Simulation summary

HSE06 hybrid DFT gives a Si–Ga defect pair (Si(As)–Ga(As)) in GaAs (gallium monoarsenide) (charge +1, spin 1, about Cs symmetry, nucleus: As with 4 Ga at 2.43 to 2.47 Å, 4.11 Å from the atom with the most spin, mean of 2 alike) (remark: the ground state is unsure; the isotropic part lacks core polarization; in a test radical the isotropic part was over 25% off the all-electron value) an arsenic-75 hyperfine tensor eigenvalue with the smallest absolute value of 0.20 MHz, a ⁷⁵As A-tensor principal value (second largest in magnitude) of -0.86 MHz and a ⁷⁵As principal hyperfine coupling constant of largest magnitude of 29.1 MHz.